Computed values

1. B2 TmIr: r²SCAN net moment without 4f moments 0.05 μB per formula unit, magnetisation without 4f moments 0.016 T, spin polarisation at Fermi level percent without 4f moments 22
2. erbium titanium germanide ErTiGe in P4/nmm: r²SCAN net moment without 4f moments 0.50 μB per formula unit, magnetisation without 4f moments 0.095 T, spin polarisation at Fermi level percent without 4f moments -33
3. sodium promethium plutonium telluride Na$_{2}$PmPuTe$_{4}$ in P2/m: r2SCAN+rVV10 net moment without 4f moments 0.00 μB per formula unit
4. terbium manganese gallium silicide Tb$_{3}$Mn$_{3}$Ga$_{2}$Si in P-62m: r²SCAN net moment without 4f moments 0.00 μB per formula unit